C54 titanium disilicide by AM05 → average DOS within approximately ±0.2 eV of the Fermi level 0.363 states/eV per atom
NbRu2 (Fd-3m, #227) by HSE12 → average DOS within approximately ±0.2 eV of the Fermi level 0.911 states/eV per atom, isotropic shear modulus μ (Hill approximation) 104.6 GPa, VRH-averaged elastic modulus E 281.2 GPa, elastic tensor component C11 412.3 GPa, elastic tensor component C12 243.0 GPa, elastic tensor component C44 120.6 GPa